DFT results

Crystal & System & Theory & Remark & Base-10 logarithm of the forward rate per unoccupied site in s⁻¹, from the gas at 1 Torr, 25 °C & Base-10 logarithm of the forward rate per unoccupied site in s⁻¹, from the gas at 1 Torr, 250 °C & Base-10 logarithm of the forward rate per unoccupied site in s⁻¹, from the gas at 1 Torr, 600 °C \\
\hline
low quartz SiO$_2$(0001) with 9.7 F per square nanometre & etch step (*O)2SiF2 + F(g) → (*O)SiF3 + *O• (F• breaking the Si-O back bond, from the Si side), simulation cell with a 1.44 nm² cross-section parallel to the surface & transition-state theory on HSE06-D3(BJ)//r²SCAN+rVV10 & this method missed its lab check on barriers; semilocal DFT tends to lower or remove radicals' barriers & -5.7 & -1.7 & 0.6 \\